{"formula": "ScAl₇N₈", "sg": "Cm", "case": "boron at the scandium position, ordered phase of the alloy", "xc": "DD-RSH-CAM", "lowest charge state that is stable [e]": 0.00}
{"formula": "orthorhombic PbZrO₃", "case": "tin at the lead position, at the 4g position with 4 O nearest neighbors at 2.50 Å on average", "xc": "DD-RSH-CAM", "remark": "a further charge may be stable", "lowest charge state that is stable [e]": -4}
{"formula": "Aurivillius-phase SrBi₂Ta₂O₉", "sg": "Cmc2₁", "case": "lanthanum at the bismuth position", "xc": "r2SCAN with HSE06 band edges", "remark": "a further charge may be stable", "lowest charge state that is stable [e]": 0.00}
{"formula": "zinc-blende CdS", "sg": "F-43m", "case": "interstitial Pd", "xc": "r2SCAN with HSE06 band edges", "remark": "a lower state may be missing; a further charge may be stable", "lowest charge state that is stable [e]": 0.00}
{"formula": "Ga₃AlP₄", "sg": "P4̄3m", "case": "iron at the gallium position, ordered phase of the alloy", "xc": "r2SCAN with HSE06 band edges", "remark": "a further charge may be stable; a charge may not be stable; this method missed its lab check", "lowest charge state that is stable [e]": -2}
{"formula": "Ga₇AlAs₈", "sg": "F4̄3m", "case": "silicon at an interstitial site, ordered phase of the alloy", "xc": "HSE06 hybrid DFT", "remark": "a further charge may be stable; a lower state may be missing; this method missed its lab check", "lowest charge state that is stable [e]": 0.00}
{"formula": "Si₂CN₄", "sg": "Aea2", "case": "molybdenum at the carbon position", "xc": "r2SCAN with HSE06 band edges", "remark": "a charge may not be stable; a further charge may be stable; the carriers may be the host's own", "lowest charge state that is stable [e]": -4}
{"formula": "HfZrO₄", "sg": "P2₁", "case": "platinum at the hafnium position, ordered phase of the alloy", "xc": "HSE06 hybrid DFT", "lowest charge state that is stable [e]": -4}
{"formula": "Al4Sb3As", "sg": "P-43m", "case": "interstitial Ru, an ordered alloy", "xc": "r2SCAN+rVV10 with HSE06 band edges", "remark": "a lower state may be missing; a charge may not be stable", "lowest charge state that is stable [e]": -1}
{"formula": "MgZn₃Se₄", "sg": "P4̄3m", "case": "carbon at the zinc position, ordered phase of the alloy", "xc": "r2SCAN with HSE06 band edges", "remark": "a charge may not be stable", "lowest charge state that is stable [e]": -3}
{"formula": "rhombohedral MoS₂", "case": "gold at the molybdenum position", "xc": "r2SCAN+rVV10 with HSE06 band edges", "remark": "a charge may not be stable", "lowest charge state that is stable [e]": -2}
{"formula": "CdTe", "case": "lead at the cadmium position", "xc": "HSE06 hybrid DFT", "remark": "a further charge may be stable", "lowest charge state that is stable [e]": 0.00}
{"formula": "luzonite Ga3AlAs4", "sg": "P-43m", "case": "P on Al's site, an ordered alloy", "xc": "DD-RSH-CAM", "remark": "a charge may not be stable", "lowest charge state that is stable [e]": -1}
{"formula": "GaAlSb₂", "sg": "P4̄m2", "case": "rhodium at the gallium position, ordered phase of the alloy", "xc": "r2SCAN+rVV10 with HSE06 band edges", "lowest charge state that is stable [e]": -1}
{"formula": "trigonal Te", "case": "aluminum at an interstitial site", "xc": "r2SCAN+rVV10 with HSE06 band edges", "remark": "a lower state may be missing; a further charge may be stable; this method missed its lab check", "lowest charge state that is stable [e]": -1}
{"formula": "MgZnO₂", "sg": "Pmc2₁", "case": "ruthenium at an interstitial site, ordered phase of the alloy", "xc": "DD-RSH-CAM", "remark": "a lower state may be missing; this method missed its lab check", "lowest charge state that is stable [e]": 0.00}